Computed values

r²SCAN gives hexagonal TiCr2AlC2 (chromium titanium aluminum carbide) (#194) a magnetic moment of 0.00 μB/atom.

r²SCAN predicts that orthorhombic NiPt2Ge (#69) has a density of 15.61 g/cm³, an energy above competing phases of 16 meV/atom, a cohesive energy of 5.29 eV/atom and a states at Fermi level of 0.25 per eV per atom.

r2SCAN, with independent particles predicts that monoclinic AuPdCa3 (#14) has a film's extinction coefficient k at 193 nm of 1.43 and a film's refractive index n at 193 nm of 1.14.

r²SCAN gives full-Heusler SnHfNi2 a width of the hyperbolic range of photon energy of 0.00 eV, a chroma C* of 2, a lightness L* of 72.1, a redness a* of -2, a yellowness b* of 1 and a least plasma energy over polarisations of 4.14 eV.